film of MoGe2(100) on InGaO3(0001) / r2SCAN+rVV10 with HSE06 band edges (remark: this method failed a lab check: a barrier's change between two metals on one substrate) / Φ_Bn: -0.55 eV / Φ_Bp: 3.84 eV
ZrNi/InAs(110) / r2SCAN with HSE06 band edges (remark: this method failed its lab check) / Φ_Bn: -0.41 eV / Φ_Bp: 0.66 eV
YIr/Si(110) / r2SCAN with HSE06 band edges (remark: this method failed its lab check) / Φ_Bn: 0.42 eV / Φ_Bp: 0.70 eV
NiSi(100)/Si(111) contact with S dopant atoms on interfacial Si sites, 1.3×10¹⁴/cm² / HSE (remark: an idealized interface; the same calculation in r2SCAN failed its lab check) / electron SBH: 0.39 eV / SBH for holes: 0.76 eV